Computed values

At the r²SCAN molecular dynamics level, one impact of a neutral 25 eV Ar atom on bare Si(100), with buckled dimers (p(2×2)) (incident along the normal, on a line that passes 1.31 Å from Si 0.7 Å below the top and 0.90 Å from Si 1.4 Å below the top, slab at 0 K) (remark: one trajectory, not a mean) shows a kinetic energy of the remaining atoms at the end of the simulation (414 fs) of 7.11 eV, a potential energy change at the end of the simulation (414 fs) of 10.09 eV and an E_diss (damping into the surrounding solid, end of the 414 fs run) of 6.51 eV.